{"compound": "Cs2Cu2HfSe4", "space_group": "P42/mcm", "method": "PBE", "density [g/cm3]": 5.54, "energy above the convex hull of competing phases [meV per atom]": -19, "cohesive energy Ec [eV per atom]": 3.81}
{"compound": "RbGaF3", "space_group": "Fm-3m", "method": "r2SCAN", "density [g/cm3]": 4.22, "cohesive energy Ec [eV per atom]": 3.99}
{"compound": "Si2O3Br2", "space_group": "Cmcm", "method": "r2SCAN+rVV10", "density [g/cm3]": 2.60, "energy above the convex hull of competing phases [meV per atom]": 57, "cohesive energy Ec [eV per atom]": 5.24}
{"compound": "(PCl3)(POCl2F)", "space_group": "P-1", "method": "r2SCAN+D4", "density [g/cm3]": 2.04, "energy above the convex hull of competing phases [meV per atom]": 12}
{"compound": "YFe4B8", "space_group": "Fmmm", "system": "NSP calculation", "method": "r2SCAN", "density [g/cm3]": 5.61, "cohesive energy Ec [eV per atom]": 5.56, "total density of states (TDOS) at EF [per eV per atom]": 0.362}
{"compound": "NiAs-type CoAs", "method": "r2SCAN", "density [g/cm3]": 8.21, "energy above the convex hull of competing phases [meV per atom]": 43, "cohesive energy Ec [eV per atom]": 3.96, "total density of states (TDOS) at EF [per eV per atom]": 0.49, "measured": "CoAs (orthorhombic, Pnma): density 8.22 g/cm³ (298 K)"}
{"compound": "YFe(BO3)2", "space_group": "R-3", "method": "PBE", "density [g/cm3]": 4.10, "energy above the convex hull of competing phases [meV per atom]": 47, "cohesive energy Ec [eV per atom]": 6.46}
{"compound": "KCrSn2O6", "space_group": "Pm", "method": "r2SCAN+U", "density [g/cm3]": 4.45, "energy above the convex hull of competing phases [meV per atom]": 92}